When magnesium replacing one host atom in the outermost plane of the rhodium (110) surface is calculated with BEEF-vdW on rescaled rev-vdW-DF2 geometries (remark: the same calculation in rev-vdW-DF2 missed its lab check on pure metals), the substitutional energy of Mg at the Rh site (μ_Mg and μ_Rh from the pure solids) is -1.71 eV and the segregation energy ΔE_seg referenced to a like site 5.2 Å beneath the surface (negative values favour this site) is -0.82 eV.
We ran rev-vdW-DF2 on a single Ta-for-Mo substitution 2.3 Å deep in the Mo/Si-terminated (110) slab of tetragonal MoSi2 (remark: this method missed its lab check on pure metals) and found that its substitutional energy of Ta at the Mo site (μ_Ta and μ_Mo from the pure solids) is 0.41 eV and its segregation energy ΔE_seg referenced to a like site 4.6 Å beneath the surface (negative values favour this site) is -0.01 eV.
We ran rev-vdW-DF2 on substitutional Pt at a lattice site 4.0 Å below the stepped Mo(321) surface (remark: this method missed its lab check on pure metals) and found that its substitutional energy of Pt at the Mo site (μ_Pt and μ_Mo from the pure solids) is 0.27 eV.
When substitutional B on the Ti site 1.3 Å below the Si-terminated C49-TiSi2(021) surface (axes a < c < b, B relaxes off the site) is calculated with BEEF-vdW on rescaled rev-vdW-DF2 geometries (remark: the same calculation in rev-vdW-DF2 missed its lab check on pure metals; the real surface would probably be partly covered by its own adatoms; a host atom moved far off its site; metastable, as a structure with a displaced host atom lies lower), the ΔE_sub (B from BH3(g) − 3/2 H2(g), Ti to Ti(s)) is 2.43 eV.
When As in place of one Ru atom 0.8 Å below the stepped Ru(10-15) surface is calculated with BEEF-vdW on rescaled rev-vdW-DF2 geometries (remark: the same calculation in rev-vdW-DF2 missed its lab check on pure metals), the ΔE_sub (As from AsH3(g) − 3/2 H2(g), Ru to Ru(s)) is -1.79 eV and the segregation energy ΔE_seg referenced to a like site 3.9 Å beneath the surface (negative values favour this site) is -1.83 eV.